Computed values

1. TiTaAl2 intermetallic (Amm2, No. 38): DFT-PBEsol density of states within about 0.4 eV of the Fermi level 0.661 states/eV per atom
2. MoVS4 (molybdenum vanadium sulfide) (P-6m2, No. 187), As dopant on a S site (As(S)) (next to 3 Mo), 25% As: PBE+D3(BJ) density of states within about 0.4 eV of the Fermi level 0.710 states/eV per atom
3. Ru5Ir (R32), Pt substituting for Ir, 1 in 4: DFT-PBEsol density of states within about 0.4 eV of the Fermi level 0.830 states/eV per atom
4. ZrWS4 (zirconium tungsten sulfide) (Pc, No. 7), Sb dopant on a S site (SbS) (next to 5 S, 2 W and 2 Zr), 12.5% Sb: PBE+SOC density of states within about 0.4 eV of the Fermi level 0.490 states/eV per atom